Calculated properties

Compound, Space group, System, Method, Remark, Result
W5MoIr5Cu, Pm, -, optB86b-vdW, -, density of states within about 0.4 eV of the Fermi level 0.604 states/eV per atom
SrAg3Ga, I4mm, -, DFT (r2SCAN), -, density of states within about 0.4 eV of the Fermi level 0.421 states/eV per atom
Hf2NbS3Te3, P3m1, "neutral Te monovacancy (site 3 of 3), 36-atom host supercell", r²SCAN+D3(BJ), -, density of states within about 0.4 eV of the Fermi level 0.470 states/eV per atom
SrRuSi3, I4mm, -, DFT (PBEsol), -, density of states within about 0.4 eV of the Fermi level 0.494 states/eV per atom
Ag7Al, P-1, "neutral B at an interstitial site, 24-atom host supercell", DFT (r2SCAN), -, density of states within about 0.4 eV of the Fermi level 0.246 states/eV per atom
ordered Sn0.125Ge0.875, Imm2, -, DFT (PBEsol), -, density of states within about 0.4 eV of the Fermi level 0.085 states/eV per atom
BaGa3Al4, P4/mmm, -, DFT-LDA, doubtful, density of states within about 0.4 eV of the Fermi level 0.272 states/eV per atom
SnGe3, P-1, "P substituting for Sn (next to 2 Ge and 2 Sn), 1 in 8", DFT (r2SCAN), -, density of states within about 0.4 eV of the Fermi level 0.148 states/eV per atom
Ni8CuSn2Sb, Cm, -, DFT (r2SCAN), -, density of states within about 0.4 eV of the Fermi level 0.759 states/eV per atom
TiTaCo4Pt2, Pmm2, "neutral Co monovacancy (site 4 of 4), 32-atom host supercell", r²SCAN+rVV10, doubtful, density of states within about 0.4 eV of the Fermi level 0.481 states/eV per atom; spin polarisation near the Fermi level -60.20 %; net spin moment of the cell 9.923 μB; largest spin moment on one atom 1.650 μB
Sc3HfAl8, P3m1, -, DFT (r2SCAN), -, density of states within about 0.4 eV of the Fermi level 0.479 states/eV per atom
Zr7Te, Fm-3m, "neutral Te-on-Zr antisite (next to 12 Zr), 32-atom host supercell", DFT (PBEsol), -, density of states within about 0.4 eV of the Fermi level 1.108 states/eV per atom
CaCu6Si2, P4/mmm, "neutral Cu-on-Si antisite, 36-atom host supercell", DFT (PBEsol), -, density of states within about 0.4 eV of the Fermi level 0.349 states/eV per atom
Ru5Rh4Pt, Pm, "neutral Ru monovacancy (site 4 of 5), 40-atom host supercell", DFT (r2SCAN), -, density of states within about 0.4 eV of the Fermi level 1.110 states/eV per atom
Ba3LaFe2O9, P-3m1, "neutral Fe monovacancy, 30-atom host supercell", hybrid DFT (HSE06), -, density of states within about 0.4 eV of the Fermi level 0.052 states/eV per atom; spin polarisation near the Fermi level -97.65 %; net spin moment of the cell 12 μB; largest spin moment on one atom 2.893 μB
Ru8PbB9, Cc, middle dopant pair, DFT (PBEsol), -, density of states within about 0.4 eV of the Fermi level 0.286 states/eV per atom
Fe3Al2Si, P-3m1, "substitutional Zn on the Si site, 1 out of 9", DFT (r2SCAN), doubtful, density of states within about 0.4 eV of the Fermi level 0.562 states/eV per atom; spin polarisation near the Fermi level -32.56 %; net spin moment of the cell 16.4 μB; largest spin moment on one atom 1.959 μB
β-MoB2, R-3m, "Ti substituting for Mo, 1 in 8", hybrid DFT (HSE06), -, density of states within about 0.4 eV of the Fermi level 0.231 states/eV per atom
TiNbCSn, P-3m1, "neutral Nb-on-Ti antisite, 32-atom cell", hybrid DFT (HSE06), -, density of states within about 0.4 eV of the Fermi level 0.410 states/eV per atom
Ba4In2O, P21/m, -, hybrid DFT (HSE06), -, density of states within about 0.4 eV of the Fermi level 0.616 states/eV per atom
SnGe5, Pmm2, "neutral Ge-on-Sn antisite, 24-atom host supercell", r²SCAN+SOC, -, density of states within about 0.4 eV of the Fermi level 0.037 states/eV per atom
Sc6RuBi2, P-62m, "neutral Bi monovacancy, 27-atom host supercell", DFT (r2SCAN), -, density of states within about 0.4 eV of the Fermi level 0.951 states/eV per atom
C14 NbCo2, -, "substitutional Ta on the Nb site, 1 out of 12", BEEF-vdW, -, density of states within about 0.4 eV of the Fermi level 1.578 states/eV per atom; spin polarisation near the Fermi level -12.91 %; net spin moment of the cell 18.3 μB; largest spin moment on one atom 1.127 μB
Zr2Ta2WC5, Cm, "substitutional Hf on the Zr site (site 2 of 2), 1 out of 6", DFT (PBEsol), -, density of states within about 0.4 eV of the Fermi level 0.296 states/eV per atom